## ScAlTiO5 (space group Pnma), As on Ti's site
the study of a defect in HSE06 (with r2SCAN's lattice and size correction) results
E$_{C}$ − E$_{D}$ for As (HSE06): 1.68 eV
acceptor transition level of the defect above the valence band maximum (HSE06): 3.18 eV
HSE06 depth of the defect's deepest level from the nearer band edge: 1.68 eV